Computed values

According to a collision-limit estimate on CCSD(T)//PBE0-D3(BJ), the gas-phase reaction SbH2(nPr) → SbH2 + nPr (remark: not checked against measurements) has a log10 of an upper bound on the high-pressure rate constant in s⁻¹ (200 °C) of -6.3, a log10 of an upper bound on the high-pressure rate constant in s⁻¹ (300 °C) of -1.9 and a log10 of an upper bound on the high-pressure rate constant in s⁻¹ (400 °C) of 1.2. At the DFT (PBEsol) level, the band of the bend of CH bonded to two C and Hf (mixed with the rock of CH3 bonded to N; the 3rd highest in wavenumber of 6 such; 2 modes per cell) at the reacting site after the step O-H* + HfCp(NMe2)3 → O-Hf(C5H5)(NMe2)2* + HNMe2 on Q³ α-cristobalite SiO₂(101) surface (4.9 SiOH nm⁻²) (cell area 1.6 nm²) (remark: not checked against measurements; the product may have lower forms; rough, from few k-points) shows an infrared intensity (per cell, summed over both in-plane directions) of 5.9 km/mol. According to ωB97X-D3(BJ), gaseous MoCl(NCMe)2⁻ (triplet, rearranged, anion of: bis(acetonitrile)chloromolybdenum) has a Mo-Cl distance of 2.476 Å and a shortest Mo-N distance of 1.847 Å. At the r2SCAN+rVV10 level, (001)-oriented polar orthorhombic HfO₂ (space group Pca2_1) between short-circuited (110)-oriented tungsten electrodes (8 cation planes thick, bcc W strained to fit the film, abrupt single-domain model, polarization counted from cubic fluorite, planes counted from the interface that the polarization points away from) (remark: not checked against measurements) shows a mean cation Bader charge in cation plane 7 of 2.65 e and a mean cation Bader charge in cation plane 8 of 2.28 e. At the rev-vdW-DF2 level, CH₂CHCCH(ads) on CoAl(110) with Al/Co termination shows a shortest bond from adsorbate C to surface Co of 1.94 Å, a shortest bond from adsorbate C to surface Al of 2.15 Å, a shortest bond from adsorbate H to surface Co of 1.78 Å, a longest C-H bond length within the adsorbate of 1.16 Å and a longest C-C bond length within the adsorbate of 1.45 Å. According to RPBE//r2SCAN+rVV10, the reaction CHO2* → H* + CO2 at a full inhibitor layer of HCOOH (bound by HCOOH → CHO2* + ½ H2; 7.2 per nm²) on bare Mo(110) slab (1.54 nm² supercell) (remark: r2SCAN+rVV10 missed its lab check on layers' densities and losses) has a reaction energy (to the adsorbed products) of 0.79 eV, a reaction energy (to the separated products) of 0.65 eV and a desorption energy of the gaseous product of -0.14 eV. According to LAK on r2SCAN geometries, an O atom (bonded to 1 In, 1 Ga and 1 Zn; 3.09 Å from the defect) at an O vacancy (charge +2; the missing O was bonded to 1 In and 2 Zn; nearest metals In at 2.3 Å, Zn at 2.5 Å, Zn at 2.8 Å, Ga at 3.2 Å and Ga at 3.4 Å) in low-density non-crystalline InGaZnO₄ (mass density 4.75 g/cm³) (remark: such values missed their lab check; a learned potential made the glass) has a quadrupole coupling C_Q of ¹⁷O of 3.32 MHz. According to RPBE//rev-vdW-DF2, the reaction Ta((CH3)3CN)(N(CH3)2)(NH2)* + H* → Ta((CH3)3CN)(NH2)* + HN(CH3)2* on N-terminated ε-TaN(10-11) (remark: the saddle is only one stage's, and another may be higher; a much lower path may exist; DFT didn't follow the whole path) has an activation barrier from the separately adsorbed reactants of 2.14 eV. At the HSE06 on r2SCAN geometries level, an O atom (bonded to 2 In and 2 Zn; 3.18 Å from the defect) at interstitial H (charge -1; as H on metal; nearest metals In at 1.8 Å, Ga at 1.8 Å, Zn at 2.8 Å, Ga at 3.0 Å and In at 3.1 Å) in amorphous indium gallium zinc oxide with an atomic ratio of In:Ga:Zn = 2:3:1 (remark: such values missed their lab check; a learned potential made the glass; usually not the lowest form at this charge) shows a quadrupole coupling C_Q of ¹⁷O of 2.74 MHz. At the LC-ωPBE-D3(BJ)/SMD//B3LYP-D4 level, the aqueous cleavage of the W-O bond of WO2(OH)-OWO2OH (a cluster model of WO3) by OH⁻ (1 further explicit water, etchant at 1 mol/L, hydrolysis) (remark: this method missed its lab check; the change with temperature is unreliable; the metal has fewer neighbors than in many solids, so may react far more easily than its film; the metal may hold too few waters; with so few waters the separated reactants lie too high, so the etchant seems too reactive; ωB97M-V's barriers on metals are below measured ones; forms with a further bridge, which can be much lower, were left out) shows a log10 of the Eyring rate per bond in s⁻¹ (80 °C, 1 mol/L of etchant) of 11.5. At the r2SCAN ΔSCF on r2SCAN+rVV10 geometries level, an N atom (bonded to 2 C, and to Si of the surface) of intact adsorbed pyridine on clean (010) face of orthorhombic NiSi (Pnma, shortest axis b) (coverage 0.89 × 10¹⁴ cm⁻²) (remark: its lab check passed, but had no case like this; the thin slab distorts; the surface is metastable, as it has a lower form) shows a core-level N 1s binding energy (from the Fermi level, calibrated to one measured line) of 398.88 eV. At the RPBE on rescaled PBEsol geometries level, the step along [010] on the Al-terminated (100) surface of NiAl (space group Pm3̄m, no. 221) ((401) vicinal model, 11.4 Å terrace width, non-reconstructed one-layer step, energetically preferred edge termination in PBEsol halfway between the chemical potential limits, 8-coordinate Al as its lowest-coordinated atom, aluminum deficiency of 0.5 atoms per edge repeat referenced to crystal and terraces) (remark: such dipoles came out smaller than the few measured ones) shows a step dipole moment per period (positive if it lowers the work function) of -0.141 D. At the DD-PBE0 on HSE06 geometries level, N on O's site next to a vacancy of Al in alpha-Al2O3 (space group R-3c) (charge -3, spin 1/2, about C1 symmetry, nucleus: Al with 6 O at 1.91 to 1.92 Å, part of the defect, 3.71 Å from the atom with the most spin) (remark: the isotropic part lacks core polarization) shows an isotropic ²⁷Al hyperfine coupling a of -0.32 MHz and an axial ²⁷Al hyperfine coupling b (A∥ = a + 2b) of 0.42 MHz. At the r2SCAN with semicore states level, an In atom (bonded to 6 O at 2.04 to 2.41 Å) (the higher in coupling of 2 such) in amorphous indium gallium zinc oxide with an atomic ratio of In:Ga:Zn = 5:1:3 (sample 4, generated by quenching, no defect introduced) (remark: such values missed their lab check, which had only other elements; a learned potential made the glass) shows a quadrupole coupling C_Q of ¹¹⁵In of 187 MHz. At the RPBE//rev-vdW-DF2 level, the RuO(OH)* + H* -> RuO* + H₂O* step on the Ru/Si-terminated CsCl-type RuSi(110) slab (remark: this method puts whole depositions too far uphill) shows a reaction energy (each species adsorbed separately) of 0.13 eV. At the transition-state theory with Eckart tunneling on PW6B95-D3(BJ)//ωB97X-D3(BJ) level, the gas-phase reaction Hf(CH3O)(MeCp)2(CH3) + Si(OH)(NH2)3 → Hf(OSi(NH2)3)(CH3O)(MeCp)2 + CH4 (second reactant: a molecular model of a silanol on nitride; surface modeled: silicon nitride) (remark: not checked against measurements) shows a log10 of the rate constant in cm³ molecule⁻¹ s⁻¹ (100 °C, high-pressure limit) of -20.6, a log10 of the rate constant in cm³ molecule⁻¹ s⁻¹ (200 °C, high-pressure limit) of -20.0, a log10 of the rate constant in cm³ molecule⁻¹ s⁻¹ (300 °C, high-pressure limit) of -19.6 and a log10 of the rate constant in cm³ molecule⁻¹ s⁻¹ (400 °C, high-pressure limit) of -19.3.